DFT results

With rev-vdW-DF2//r2SCAN+rVV10, we obtain for the etch step *Mo + *Cl → MoCl(g) (the Mo is an adatom, and takes Cl from the terrace) on Mo(110) with 0.9 Cl/nm² on the terrace (lateral cell area of 1.12 nm²) (remark: not checked against measurements; a higher saddle may lie on the way) an activation energy of 0.58 eV and a transition-state energy relative to the adsorbed products of 0.06 eV. With ωB97M-V//ωB97X-D3(BJ), we obtain for gaseous InMe3(thf) (name: trimethyl(tetrahydrofuran)indium) a proportion of C 2p character in the vertically ionised molecular orbital of 76 %, a proportion of In 5p character in the vertically ionised molecular orbital of 10 %, a proportion of H 1s character in the vertically ionised molecular orbital of 5 %, a proportion of C 2s character in the vertically ionised molecular orbital of 5 % and a root-mean-square radius of the orbital emptied on vertical ionisation of 2.1 Å. With rev-vdW-DF2//r2SCAN+rVV10, we obtain for the reaction N-H* + Hf(NMe2)4 → N-Hf(NMe2)3* + HNMe2 (Hf(NMe2)4 = tetrakis(dimethylamido)hafnium) on amorphous Si2N2O (1.7 NH2/nm², 3.4 OH/nm², 3.4 NH/nm²) (lateral cell area: 1.18 nm²) (remark: r2SCAN+rVV10 missed its lab check on barriers; crowded by its periodic images; its edge-sharing tetrahedra may be unusually reactive; one patch of a glass that a learned potential made; the adsorbed molecule has a nearly broken bond; the saddle may be that of another motion; the slab has a lower form) an activation barrier from the adsorbed state of 0.26 eV. With ωB97M-V//ωB97X-D3(BJ), we obtain for gaseous BFCl2 (name: dichlorofluoroborane) a B 2p contribution to the orbital occupied by the extra electron at the optimized anion geometry of 36 %, a B 2s contribution to the orbital occupied by the extra electron at the optimized anion geometry of 24 %, a Cl 3p contribution to the orbital occupied by the extra electron at the optimized anion geometry of 20 %, a F 2p contribution to the orbital occupied by the extra electron at the optimized anion geometry of 6 %, an excess-electron orbital weight outside the occupied free-atom shells (relaxed anion) of 15 % and an excess-electron orbital RMS radius (optimised anion) of 1.9 Å. Calculations on the reaction [Si(C6H4O2)2(OH)2]²⁻ + C6H6O2 ⇌ [Si(C6H4O2)3]²⁻ + 2 H2O in aqueous solution (ligand, in any protonation state: catecholate) with ωB97M-V/SMD//B3LYP-D4 with 12 explicit outer waters (remark: not checked against measurements, and ωB97M-V/SMD's mean absolute error on binding constants is 1.8 log units) yield a log10 equilibrium constant (25 °C) of 9.3 and a standard Gibbs free energy of reaction at 25 °C of -53.2 kJ mol⁻¹. With DD-PBE0 on r2SCAN+rVV10 geometries, we obtain for rutile-type TiO2 with 1 Sn substituted for Ti per 8 formula units ((001)-oriented film under +2% biaxial strain, space group P1) (remark: not checked against measurements) a computed band gap E_g of 3.33 eV. With B3LYP-D4/C-PCM, we obtain for acid hydrolysis of the Si–N bond in the silicon nitride cluster model Si(NH2)3-N(SiH3)2 by H3O⁺ in aqueous solution (3 additional explicit H₂O, etchant at 1 mol L⁻¹, associative reaction path) (remark: this method missed its lab check; probably overstates the barrier, as another protonated group would leave first; ωB97M-V's Si-N barriers are far below those from measured etch rates) a free energy difference at 25 °C between the two points that fix the ωB97M-V barrier (upper minus lower) of 75.2 kJ mol⁻¹. With LAK ΔSCF on r2SCAN geometries, we obtain for the O atom (of those within 4 Å) whose 1s level changes most at an O vacancy (charge +2) in amorphous In-Ga-Zn oxide (In:Ga:Zn = 4:2:3) (remark: not checked against measurements; a learned potential made the glass; without the cell's charged background, about 0.2 eV higher per unit of positive charge; some sites aren't minima in HSE06; some sites include a lasting rearrangement of the glass) an O 1s BE shift vs. the defect-free film's O mean (average of 21 sites) of 0.48 eV, an E_b(O 1s, lowest of 21 sites) − E_b(O 1s, defect-free film mean) of -1.02 eV, a shift in O 1s core-electron binding energy (ΔCEBE) from the O average of the film without defects, maximum of 21 sites of 1.52 eV, an O 1s core-level shift (CLS) averaged over the 3 sites with 2 In, 1 Ga and 1 Zn as bonded neighbours, referenced to the mean O binding energy in the defect-free film of 0.81 eV and an average O 1s binding energy of the 3 sites bonded to 3 In and 1 Zn minus the average for O in the defect-free film of 0.14 eV.